{"compound": "H/Ge1Si1/H stack (strain +1%, 1.65e13 holes/cm²)", "method": "VASP (PBE, rigid bands)", "energy-gap Stark shift [meV]": 27}